Computed values

silver metaborate (C2/c) by DFT-HSE06 => shortest distance between two atoms 1.472 Å
Sc6Zn5Si (Cmmm), (010) surface, 21.0 Å film by DFT-PBEsol => theoretical band gap 0.00 eV